At the DFT-LDA level, a neutral vacancy on the Mg sublattice (site 4 of 7) in Mg₁₄YSn [#38] (32 atoms/cell) shows an average DOS within approximately ±0.4 eV of the Fermi level of 0.417 states/eV per atom. At the DFT-LDA level, Sb on the Cu site in Ba₂CuZnO₄ [#123] (on 1 of 4 sublattice sites) shows an average DOS within approximately ±0.4 eV of the Fermi level of 0.250 states/eV per atom. At the SOGGA level, Sn on the Ti site in B11 TiAg [#129] (on 1 of 16 sublattice sites) shows an average DOS within approximately ±0.4 eV of the Fermi level of 0.601 states/eV per atom. According to hybrid DFT (HSE06), LaRuIrP2 [I-4m2] has an average DOS within approximately ±0.4 eV of the Fermi level of 0.316 states/eV per atom.